1. ZnAuSb (P6_3mc, hexagonal), -1.5% (0001) biaxial strain: GGA-PBEsol perpendicular strain ε_⊥ along the (0001) normal 1.850 %
2. Hf2Ti2NbN5 (R-3m), +2.4% biaxial strain in the (0001) plane: r²SCAN perpendicular strain ε_⊥ along the (0001) normal -1.851 %
3. Mn2S3 (R-3c, rhombohedral), -1.5% (0001) biaxial strain: GGA-PBEsol perpendicular strain ε_⊥ along the (0001) normal 1.551 %
4. CS14 (R-3m, rhombohedral), +1.5% (0001) biaxial strain: HSE06+D3 perpendicular strain ε_⊥ along the (0001) normal -0.835 %